DFT results

According to r2SCAN+rVV10, a random solid solution of V<sub>0.375</sub>Pb<sub>0.625</sub>O (P4/nmm) (remark: The cell didn't keep the structure that is given, since its atoms moved up to 1.7 Å from their sites, so its values are those of a distorted form) has a ΔE<sub>mix</sub> of 21.5 meV per atom, a symmetric Margules parameter W of 0.184 eV per shared site, a theoretical density of 7.87 g/cm³ and a volume in excess of the Vegard's law prediction of 2.7 %.